- α-quartz SiO2 (P3221), +2% uniaxial strain along [0001]: rigid-ion Morse (force field) energy difference ΔE with respect to the unstrained lattice 1.573 meV per atom, uniaxial stress (+ tensile, − compressive) 1.955 GPa
- MnFeTe2 (P-3m1), -0.5% biaxial strain in the (0001) plane: MACE-MPA-0 (machine-learned potential) energy difference ΔE with respect to the unstrained lattice 0.291 meV per atom, avg. in-plane stress (+ = tension) -0.438 GPa